Mg$_{5}$Sc$_{3}$ (Cmmm), neutral magnesium vacancy (site 3 of 3), 32-atom cell, Mg-rich
functional: PBEsol
defect formation enthalpy ΔH$_{f}$: 1.55 eV